A neutral missing zinc atom in ZnSnN2 (R3m) (28-atom cell, chemical potentials of the pure elements) was studied in LAK (remark: doubtful: it includes the strain energy of another functional's geometry), where its formation energy equals 4.6 eV.